First-principles data

PBEsol + spin-orbit coupling + Landauer transport gives the Σ3 [1-10] (552)/(112) asymmetrical tilt grain boundary in bcc tungsten (remark: the same calculation in r2SCAN missed its lab check) a RA product of 1.60 fΩ m², a mean electron reflectance with the (552) grain as the incident side of 55.2 %, a mean electron reflectance with the (112) grain as the incident side of 55.7 % and an area-normalized Landauer conductance of 0.3466 ×10¹⁵ S/m². r²SCAN-D4//ωB97X-D3(BJ) predicts that gaseous IrI(CO)2 (name: dicarbonyliodoiridium) (remark: not checked against measurements) has an ionisation energy (vertical) of 9.10 eV, an adiabatic ionisation potential (AIP) of 8.92 eV and an adiabatic EA of 2.31 eV. rev-vdW-DF2 gives an ordered monolayer of the carboxylic acid C3H6O2 (R-COOH → RCOO* + H*, R = ethyl, H* on a surface anion) on pristine m-HfO₂(-111) (2.29 molecules per nm², 1 per cell) (remark: this kind of calculation missed its lab check; such changes were mostly too negative) a surface-dipole contribution to the work function change on coating (vacuum-level step, no band bending) of -1.42 eV. CCSD(T)//ωB97X-D3(BJ) predicts that the gas-phase diatomic InF dissociating to In + F (remark: not checked against measurements) has a bond cleavage energy at 0 K of 5.37 eV. HISS predicts that a nearest-neighbor S_Si–Nᵢ pair in Si (net spin 0 μB at charge +1 and 1 μB at charge 0) (remark: depends on the cell's size; from an extrapolated curve; such barriers missed their lab check, and real ones can be far lower) has a classical barrier for electron capture at charge state +1 (configuration-coordinate diagram) of 0.00 eV. r²SCAN ΔSCF on r²SCAN+rVV10 geometries predicts that an N atom (in Cl2H2HfN; bonded to 2 H and Hf; accepting an H bond from O) of the adsorbed product of the step O-HfCl3* + NH3 → O-HfCl2(NH2)* + HCl (earlier: HfCl4 binds at O-H and loses Cl as HCl) on α-cristobalite SiO₂(101) surface with 4.9 single silanol groups per nm² (coverage 0.61 per nm²) (remark: not checked against measurements; the product may have lower forms) has a N 1s chemical shift referenced to the nitrogen atom bonded to 3 H in the free NH₃ molecule of -1.62 eV, a N 1s CLS in the initial-state approximation, relative to N bonded to 3 H in an isolated NH₃ molecule of 0.61 eV and a N 1s final-state shift (screening part only) vs. N bonded to 3 H in NH₃(g) of -2.23 eV. r²SCAN+rVV10 on rescaled PBEsol geometries gives the step running along the [011] direction on the (100) facet of Cu (Fm-3m) (unreconstructed, one layer high, from the vicinal (11 -1 1) surface with terraces 13.9 Å wide) (remark: this method missed its lab check) a step energy per repeat unit along the edge of 177 meV and a step energy per unit length of 69.9 meV/Å. r²SCAN on rescaled PBEsol geometries gives a freestanding 1.2 nm (110) film of CoAl (Pm-3m) (6 atomic layers) (remark: not checked against measurements) a formation energy per atom relative to the parent bulk crystal at 0 K of 0.286 eV per atom and an excess energy normalized by the nominal surface area at 0 K of 2.44 J m-2. r²SCAN-D4//ωB97X-D3(BJ) gives the gas-phase dissociative electron attachment e⁻ + ZnMe(OMe) → ZnMe⁻ + OCH3 (remark: not checked against measurements) a minimum energy thermochemically required for the reaction at 0 K of 2.79 eV. RPBE//rev-vdW-DF2 predicts that TiBr₃ on Al-terminated γ-TiAl(110) (remark: the same calculation in rev-vdW-DF2 missed its lab check on binding energies; may include the slab's own magnetism) has a harmonic Gibbs free energy of adsorption at 10 Pa and 200 °C of -0.40 eV, a harmonic Gibbs free energy of adsorption at 10 Pa and 300 °C of -0.12 eV and a harmonic Gibbs free energy of adsorption at 10 Pa and 400 °C of 0.15 eV. ωB97M-V//ωB97X-D3(BJ) predicts that the gas-phase dissociation Ru(CO)3(PF3)⁺ → Ru(CO)3⁺ + PF3 (remark: not checked against measurements; far from the other functionals) has an energy change on dissociation at 0 K of 1.59 eV. DFT (r2SCAN) gives an O atom (bonded to 1 In and 2 Ga; 3.23 Å from the defect) at an O vacancy (charge +2; the missing O was bonded to 1 In and 2 Ga; nearest metals Ga at 2.1 Å, Ga at 2.3 Å, Ga at 2.5 Å, In at 2.9 Å and Ga at 2.9 Å) in amorphous 1:4:1 indium-gallium-zinc oxide (remark: not checked against measurements; a learned potential made the glass; without the cell's charged background, about 0.2 eV higher per unit of positive charge; with the core hole its sign may differ) an O 1s binding energy shift in the initial-state approximation, relative to the O mean in the pristine film of 0.30 eV and an initial-state chemical shift of the O 1s XPS binding energy from the same atom's defect-free value of -0.16 eV. B3LYP-D4/C-PCM gives the fifth transition state in the aqueous cleavage of the Ti-O bond of Ti(OH)3-OTi(OH)3 (a cluster model of TiO2) by HO2⁻ (keeping its O-O bond) (3 further explicit waters, etchant at 1 mol/L, a path on which the metal first binds the new group; at this point: Ti-O breaks) a titanium–oxygen separation along the bond to the leaving group of 2.774 angstrom and an imag. freq. (abs. value) of 96 cm⁻¹. r²SCAN+rVV10 predicts that a surface Zn atom (bonded to 4 O; 1.6 Å below the adsorbate-free surface's top heavy atom) beside intact adsorbed SiH(NMe2)3 on bare non-crystalline InGaZnO₄ (coverage 0.86 per nm²) (remark: one small patch, and a learned potential made the glass; at best metastable, as a reacted form is lower; a bond of the surface opens) has a distance from Zn to its nearest bonded O neighbour of 1.94 angstrom and a longest Zn–O bond of 2.06 angstrom. transition-state theory on optB88-vdW//r²SCAN+rVV10 (no better than guessing on published processes) gives the initial uptake of RuO4 after the inhibitor methanesulfonic acid (100 Pa; a layer with a one-molecule gap in each cell wherever it stays, which leaves SiOCH with none) on bare Cu(111) versus methylated amorphous SiO2 (a model of SiOCH), with 2.8 Si-CH3 and 1.4 OH per nm² (precursor at 10 Pa) (remark: r2SCAN+rVV10 missed its lab check on sticking probabilities; first steps on ideal surfaces, not a film's selectivity; one patch of a glass that a learned potential made; the slab may have a lower form; this approach missed its lab check on selectivity; uptake on Cu(111) is rough; uptake on SiOCH may be too low) a lg of the substrate-to-substrate uptake rate ratio, Cu(111) divided by SiOCH, T = 150 °C of 12.0. rev-vdW-DF2 gives scission of surface-bound Al(CH₃)Cl₂ into surface-bound AlCl₂ and CH₃ on Rh(211) a r(Al···C) of the scissile bond in the transition structure of 2.66 angstrom, a transition-state imaginary-mode wavenumber with immobile slab atoms, sign dropped of 99 cm⁻¹, a total net Bader charge of the adsorbed species in the TS geometry of 0.57 e and a ΔE_ZPE‡ for the forward reaction of -0.03 eV. DD-RSH-CAM gives the point defect Mg_Si in Si₂ON₂ (Cmc2₁) (remark: this charge state isn't settled) a Mg–O nearest-neighbour bond length for charge +4 of 1.86 angstrom, a magnitude of the Mg displacement from its lattice site for defect charge +4 of 3.07 angstrom, a Mg–O nearest-neighbour bond length for charge +1 of 1.77 angstrom, a magnitude of the Mg displacement from its lattice site for defect charge +1 of 0.25 angstrom, a Mg–O nearest-neighbour bond length for charge 0 of 1.78 angstrom and a magnitude of the Mg displacement from its lattice site for defect charge 0 of 0.28 angstrom. LDA on r²SCAN+rVV10 geometries predicts that a freestanding (101)-oriented nonpolar Pbcn ZrO₂ thin film with a thickness of 8 cation layers (indexed on a 5.0 × 5.6 × 5.2 Å cell, with 3 H2O taken up on each face per 41 Å² cell) (remark: not checked against measurements) has a relative energy of the parent bulk polymorph, referenced to bulk monoclinic P21/c of 198.1 meV per cation. ωB97M-V/SMD//B3LYP-D4 gives the aqueous oxidation of the In-N bond of In(OH)2(H2O)-NH2 (a cluster model of InN) by H2O2 (3 further explicit waters, etchant at 1 mol/L, multistep oxidation) (remark: this method missed its lab check; the change with temperature is unreliable; probably too high, as this functional overestimates saddles with a long O-O bond; the metal has fewer neighbors than in many solids, so may react far more easily than its film; the metal may hold too few waters; ωB97M-V's barriers on metals are below measured ones) a ΔG‡ at 80 °C (maximum rise in G from the reactants or any prior minimum) of 145.1 kJ mol⁻¹ and a log10 of the per-bond transition state theory rate in s⁻¹ at 80 °C in 1 M etchant of -8.6. hybrid DFT (HSE06) predicts that the point defect Sc_C in 3C-SiC (charge +3, Sc relaxed off the site, like an interstitial beside a vacancy) (remark: from a small supercell, whose images affect the defect strongly; rough, as an atom is too loosely held to be harmonic) has a Sc–Si stretching force constant for the 2 nearest Si atoms among the neighbors of Sc and of its initial site of 15.8 eV/Å², a Sc–C stretching force constant for the 4 nearest C atoms among the neighbors of Sc and of its initial site of 2.3 eV/Å² and a longitudinal spring constant between scandium and its 3rd through 4th nearest silicon atoms among the neighbors of its relaxed and initial positions of 5.1 eV/Å². HISS gives (O₂)_i in a-InZnO (In:Zn = 1:3) (at a site beside a void where it rests at charge 0 as a triplet O2 molecule, with O bonded to no metal, and O bonded to Zn at 2.27 Å) (remark: a learned potential made the glass; not checked against measurements, and a related check on crystals missed; one site in one model; includes a lasting rearrangement of the glass) a defect correlation energy U_eff of 0.66 eV. one-shot HSE06 on r²SCAN+rVV10 orbitals and geometries predicts that a free-standing (0001) film of 4 cation layers cut from layered hexagonal (P63/mmc) AlN (indexed on a 3.3 × 3.3 × 4.1 Å cell, bare) (remark: this method missed its lab check; the k-mesh can miss a band edge) has an ionization energy (IE) from the bulk VBM to the mean vacuum level of the two faces of 5.57 eV. LAK + Landauer transport gives the Σ5 (310)[001] symmetric tilt GB in CsCl-type RuAl with Zn on Ru sites (1.18 solute atoms per nm²) (remark: the same calculation in r2SCAN missed its lab check on pure metals' clean boundaries; may not be converged) an added area-specific resistance vs. the undoped boundary of -0.23 fΩ m², a RA product of 2.34 fΩ m², an average electron reflection coefficient of 75.3 % and an area-normalized Landauer conductance of 0.3213 ×10¹⁵ S/m². rev-vdW-DF2 gives the formation of AlCl₂* and CH₃CH(CH₂)CH₃* from Al(CH₃CH(CH₂)CH₃)Cl₂* on the Al₃Ta(110) surface terminated by aluminum a r(Al···C) of the scissile bond in the transition structure of 2.70 angstrom, a transition-state imaginary-mode wavenumber with immobile slab atoms, sign dropped of 82 cm⁻¹, a total net Bader charge of the adsorbed species in the TS geometry of -1.10 e and a ΔE_ZPE‡ for the forward reaction of 0.00 eV. PBE0-D3(BJ) on r²SCAN+rVV10 geometries gives the reaction Si-O + H2 → Si-H + H-O of one molecule with one Si-O bond in organosilicate glass (SiCOH) with one methyl group to each Si (modelled as Si22C22O33H66) (at one 1.64 Å bond picked for a low transition state, with the attacked Si bonded to 2 O and 2 C, and the leaving O to 2 Si at an angle of 137° to the bond) (remark: the same calculation in r2SCAN+rVV10 missed its lab check on reaction energies; the glass is a bond-switching model) a product-state energy with the free molecule plus empty glass as the zero of energy (negative = more stable) of 1.25 eV. r²SCAN + T-matrix and Boltzmann transport gives P on Si's site in β-Si3N4 (P63/m) (charge -1, P relaxed off the site, like an interstitial beside a vacancy, no free-carrier scattering, 1e20 defects/cm³) (remark: this method missed its lab check on dopants that give free carriers; the defect's scattering is probably a little low; this method makes the pure crystal's conductivity far too high) a lattice thermal conductivity perpendicular to the c axis at 300 K of 85.7 W m-1 K-1 and a lattice thermal conductivity along the c axis at 300 K of 170 W m-1 K-1. PBE0-D3(BJ)//ωB97X-D3(BJ) predicts that the oxidative addition reaction [Rh(acac)] + CH₄ → [RhH(acac)(CH₃)] in the gas phase (acac: acetylacetonate) (remark: the same calculation in ωB97M-V missed its lab check on activation energies; a ground state's spin is unsure) has an enthalpy barrier at 298 K with respect to the free reactants on the triplet potential energy surface of 12.0 kJ mol⁻¹. dielectric-dependent range-separated hybrid r²SCAN predicts that H substituting for Se in free-standing monolayer 2H-MoSe₂ has a favoured charge state q for EF in the middle of the gap of 0.00 e, a stable charge state, max. of 1 e and a minimum stable charge state of -1 e. RPBE//rev-vdW-DF2 predicts that the reaction SiHCH2CHCH2* → CH2CHCH2* + SiH* on Si-terminated NiSi2(111) (remark: no saddle, as the path falls straight to the products) has an energy barrier of the proposed pathway from the adsorbed reactant of 0.50 eV. r²SCAN+rVV10 predicts that a capacitor stack at 0 V (film: wurtzite GaN (0001), both electrodes: Re (0001)) (8 cation planes thick, hcp Re strained to fit the film, abrupt single-domain model) (remark: the same calculation in HSE06 missed its lab check; in GaN, electron barriers came out too high and hole barriers too low) has an electron injection barrier at the electrode from which the polarization points away of 0.32 eV, an EC − EF at the interface that the polarisation points towards of 1.24 eV, a hole SBH at the interface on the tail side of the polarization vector of 1.98 eV and a hole SBH at the interface on the head side of the polarization vector of 1.06 eV. r²SCAN on r²SCAN+rVV10 geometries predicts that a free-standing (11-20) film of 10 cation layers cut from wurtzite (P63mc) ZnO (with 1 HF taken up on each face per 29 Å² cell) (remark: not checked against measurements; sensitive to the arrangement of H) has a magnitude of the vacuum-level step across the film of 0.01 eV. RPBE//rev-vdW-DF2 predicts that the reaction CH2OH* → HCHO* + H* on Ni/Si-terminated NiSi(010) (axes b < a < c) has an intrinsic activation energy of the surface step, from the adsorbed reactant of 0.41 eV.